Calculated properties

compound & system & method & remark & relative stacking energy (reference: AbbA BaaB) [meV per unit cell] & distance from the top atomic plane of the lower layer to the bottom atomic plane of the upper layer [Å] & electrostatic potential step Δφ across the slab (vacuum above minus below) [mV] \\
\hline
bilayer of GaSe-type In2SSe (S-In-In-Se from the bottom) in AbbA AccA stacking & sites lettered from the bottom, anions in capitals & DFT-LDA & not checked against measurements & 72.66 & 3.652 & 416.4 \\